formula, space group, case, theory, D(E) averaged from about 0.4 eV below to about 0.4 eV above EF [states/eV per atom]
Pd₂GeSi, P4mm, "substitutional Sb on the Ge site, 1/8 substitution", GGA-PBE, 0.292